Simulation summary

When P on the O site in Hf6O (space group C2/m, #12) (1-in-4 replacement) is calculated with DFT (r2SCAN), the cell length a is 5.585 angstrom, the b is 9.690 angstrom, the cell length c is 5.200 angstrom, the avg. dopant–NN distance (6 neighbors) is 2.439 angstrom and the relative change in mean atomic volume is 3.313 %.
We ran DFT (PBEsol) on Zn3Ni2IrZr3(10-10) (space group P-62m, #189) (6.1 Å thin film) and found that its WF is 3.80 eV.
When a neutral Sr monovacancy in Fe2SrP4 (space group I4/mmm, #139) (28-atom supercell) is calculated with DFT (LDA), the density of states N(E) averaged over approximately EF ± 0.4 eV is 0.574 states/eV per atom.
We ran hybrid DFT (HSE06) on NaCdAs (space group F-43m) (remark: doubtful: the gap is so narrow that the bands may be inverted) and found that its hole conductivity effective mass (directional harmonic mean) is 0.056 m0.
We ran r2SCAN0 on KCsAs2P (space group Fmmm, #69) and found that its calculated largest Eg near the Fermi energy is 1.658 eV and its calculated energy gap between occupied and unoccupied states is 1.658 eV.
When AlYLa2O6 (space group P21/c, #14) is calculated with hybrid DFT (HSE06), the calculated energy band gap is 6.22 eV.
We ran r2SCAN+D3(BJ) on a nanosheet of TiZrSe2Te2 (space group P2/m, #10) (3-layer stack) and found that its cleaving energy is 0.40 J/m^2.
We ran r2SCAN+D3(BJ)-ATM on a neutral native I interstitial in Cs5Br3I2 (space group C2/m, #12) (supercell size: 30 atoms, reference: pure elements) (remark: doubtful: it includes the strain energy of another functional's geometry) and found that its formation energy is 0.28 eV.
When Zn substituting for Au in Sr2Au (space group I4/mcm) (1 in 8) is calculated with DFT (r2SCAN), the cell length a is 7.684 angstrom, the cell length c is 7.348 angstrom, the avg. dopant–NN distance (10 neighbors) is 3.428 angstrom and the relative change in mean atomic volume is 0.762 %.
When Sn2Ni8Sb(001) (space group Immm, #71) (5.5 Å thin film) is calculated with DFT (LDA), the WF is 4.76 eV.
We ran vdW-DF-cx on TaHfSi(001) (space group I4/mmm, #139) (7.2 Å thin film) and found that its E_surf is 2.22 J/m^2.
When Sn4TiHf7 (space group C2/m, #12) is calculated with PET-OMAD-S (machine-learned potential), the GH is 50.19 GPa, the polycrystalline Young's modulus (Hill) is 131.6 GPa, the Γ-point frequency of the computational cell's topmost phonon branch is 203.0 cm^-1, the energy of mixing ΔE_mix (reference states: Ti2Sn and Hf2Sn, both in space group P63/mmc) is 19.61 meV/atom, the νH is 0.311 and the polycrystalline longitudinal sound velocity is 3.918 km/s.